Compound & Symmetry & Case & Theory & Result \\
\hline
bromine(V) fluoride & I4 & - & r²SCAN+rVV10, harmonic & min. optical phonon freq. at Γ (DFT-r2SCAN, neg. if imag.) 87 cm^-1; ω$_{max}$(Γ) (r2SCAN, no LO-TO splitting) 644 cm^-1; lowest cell-doubling phonon frequency (r2SCAN, negative if imaginary) 19 cm^-1; r2SCAN most negative phonon frequency (0 if no imaginary modes) 0 cm^-1; highest lattice vibrational frequency from the r2SCAN meta-GGA 690 cm^-1; r²SCAN mean phonon frequency 306 cm^-1 \\
KIrS$_2$ & R$\bar{3}$m & - & DFT (r2SCAN) & magnetization M 0.00 μB per atom \\
CdCl2-type manganese dichloride & - & gap: HSE06, wavelength: 589, thickness: 500 & r²SCAN+U+rVV10 & calculated Kane parameter E$_p$ for the transition across the lowest direct bandgap 0.00 eV \\
K$_4$MnO$_3$I$_2$ & C2/m & - & DFT (r2SCAN) & formation energy from the elements -1.83 eV/atom \\